{"formula": "TaGeSi", "sg": "Cmmm, No. 65", "xc": "WC", "electronic DOS in a window of about ±0.2 eV centered on the Fermi energy [states/eV per atom]": 0.286}
{"formula": "titanium carbide", "sg": "P-6m2, No. 187", "xc": "PET-OMat-S (machine-learned potential)", "minimum optical phonon frequency ω_min at the Γ point (imaginary modes negative) [cm⁻¹]": -120.7}
{"formula": "FePt2Mn", "sg": "C2/m, No. 12", "xc": "GGA-PBEsol", "V/N [Å3/atom]": 14}
{"formula": "In3AlP3As", "sg": "Amm2, No. 38", "xc": "GGA-PBEsol", "remark": "without LO-TO splitting", "top zone-centre optical mode [cm⁻¹]": 397}
{"formula": "TaWSe3S", "sg": "Pm", "xc": "r2SCAN+D3(BJ)", "V/N [Å3/atom]": 20}
{"formula": "SnSi2", "sg": "C2/m, No. 12", "xc": "GGA-PBEsol", "K0 [GPa]": 71}
{"formula": "Cu3Rh4Ge2", "sg": "P-3m1, No. 164", "xc": "GGA-PBEsol", "electronic DOS in a window of about ±0.2 eV centered on the Fermi energy [states/eV per atom]": 0.702, "Voigt–Reuss–Hill shear modulus [GPa]": 72.99, "Young's modulus (Voigt–Reuss–Hill average) [GPa]": 196.8, "single-crystal elastic constant C11 [GPa]": 347.2, "single-crystal elastic constant C12 [GPa]": 177.4, "single-crystal elastic constant C13 [GPa]": 147.0}
{"formula": "ZrAuAl", "sg": "F-43m, No. 216", "xc": "HSE12", "computed min. direct gap [eV]": 1.016}
{"formula": "CsK2RbAu2P2", "sg": "Pm, No. 6", "case": "(001) biaxial strain, ε∥ = +2%, ε⊥ = 0", "xc": "GGA-PBEsol", "remark": "without LO-TO splitting", "top zone-centre optical mode [cm⁻¹]": 304}
{"formula": "TiPt2Se4Te2", "sg": "P-3m1, No. 164", "case": "uniaxial [11-20] strain of +1%", "xc": "rVV10", "remark": "without LO-TO splitting", "top zone-centre optical mode [cm⁻¹]": 246}
{"formula": "In4NAs2Bi", "sg": "I-4, No. 82", "xc": "SevenNet-l3i5 (machine-learned potential)", "K0 [GPa]": 41}
{"formula": "Mg2Zn3S3Te2", "sg": "R3m, No. 160", "xc": "HSE", "remark": "doubtful: it includes the strain energy of another functional's geometry", "E_f [eV per atom]": -0.9}